DFT results

compound & symmetry & system & theory & remark & surface energy [J/m2] \\
\hline
BaPdP & P-6m2 & (11-20) surface, 8.3 Å film & PET-MAD-S 1.6 (machine-learned potential) & - & 0.88 \\
LaNi2In & P63/mmc & (10-10) surface, 11.5 Å film & HSE & doubtful: it includes the strain energy of another functional's geometry & 1.42 \\
Co3Si(101) surface & I4/mcm & 4.0 Å thick & HSEsol & doubtful: it includes the strain energy of another functional's geometry & 1.68 \\
Pt2Te(10-11) surface & P6_3/mmc & 12.6 Å thick & r²SCAN & - & 1.07 \\
LaCoAl(100) surface & P2_1/c & 9.4 Å thick & HSE & doubtful: it includes the strain energy of another functional's geometry & 0.94 \\
KAg3Te2(110) surface & C2/m & 13.0 Å thick & r²SCAN & - & 0.29 \\
AgAuTe(001) surface & C2/m & 16.7 Å thick & HSE & doubtful: it includes the strain energy of another functional's geometry & 0.21 \\
Cs2PdH2(001) surface & Pnnm & 13.6 Å thick & optB88-vdW & doubtful: it includes the strain energy of another functional's geometry & 0.30 \\
V3W3Ge2 & R32 & (10-10) surface, 7.9 Å film & vdW-DF3-opt2 & doubtful: it includes the strain energy of another functional's geometry & 2.86 \\
RuPdGeSi(010) surface & Pmn2_1 & 11.3 Å thick & LAK & doubtful: it includes the strain energy of another functional's geometry & 1.69 \\
Ba6Mg2In & Fmmm & (100) surface, 9.1 Å film & PET-OMat-S (machine-learned potential) & - & 0.27 \\
ZrAuGe2(101) surface & P4/nmm & 14.4 Å thick & PET-OMAD-S (machine-learned potential) & - & 1.38 \\
Ti8N3O2(110) surface & C2/m & 15.1 Å thick & r²SCAN & doubtful: it includes the strain energy of another functional's geometry & 2.12 \\
Co3Al4(0001) surface & R-3m & 19.2 Å thick & r²SCAN & - & 1.84 \\
BaNiGa3(100) surface & I4mm & 4.4 Å thick & GAM & doubtful: it includes the strain energy of another functional's geometry & 0.67 \\
WRh3Al2 & P4/mmm & (101) surface, 11.0 Å film & HSE & doubtful: it includes the strain energy of another functional's geometry & 2.66 \\